Computed values

Task: estimate the transition-state theory on r2SCAN-D4//PBE0-D3(BJ) result for the gas-phase reaction Al(NMe2)3 → AlH(NMe2)2 + MeN=CH2 (remark: not checked against measurements; the saddle lies below the separated products).
Answer: base-10 logarithm of the high-pressure limiting rate constant (in s⁻¹) at 200 °C -4.7, base-10 logarithm of the high-pressure limiting rate constant (in s⁻¹) at 300 °C -1.5 and base-10 logarithm of the high-pressure limiting rate constant (in s⁻¹) at 400 °C 0.8

Q: What does r2SCAN+rVV10 give for Hf0.5Zr0.5O2 with the monoclinic P21/c structure and dual cation substitution by La (6.25%) and Ta (6.25%) (fully relaxed, single Hf14Zr14La2Ta2O64 SQS)?
A: The tr(ε^S)/3 (static, relative) is 20.1, the lowest eigenvalue of the clamped static dielectric tensor is 16.2, the intermediate principal static κ at fixed strain is 21.2 and the ε_max^S (static, largest principal value) is 22.9.

Q: What does HSE06-D3(BJ)//r2SCAN+rVV10 give for the reaction N-H* + Ta(NMe2)5 → N-Ta(NMe2)4* + HNMe2 (first ligand exchange) on β-Si3N4(0001) with 6.0 NH2 and 6.0 NH per nm² (1.50 nm² cell) (remark: not checked against measurements)?
A: The energy of adsorption before reaction, with negative values for bound states is -0.80 eV, the reaction energy after desorption of the gaseous product, relative to the separated reactants is -0.42 eV and the reaction energy ΔE, separated reactants → adsorbed products (before desorption) is 0.31 eV.

Q: What does harmonic transition-state theory on RPBE//rev-vdW-DF2 give for the surface reaction acac(ads) → CH3C(O)CHC(CH2)O(ads) + H(ads) on Rh(211) (acac: acetylacetonate)?
A: The base-10 logarithm of the forward reaction rate constant in s⁻¹ at 200 °C is 4.9, the base-10 logarithm of the forward reaction rate constant in s⁻¹ at 300 °C is 6.2, the base-10 logarithm of the forward reaction rate constant in s⁻¹ at 400 °C is 7.1 and the log10(k_rev/s⁻¹) at 300 °C, per site at unit coverages is 6.4.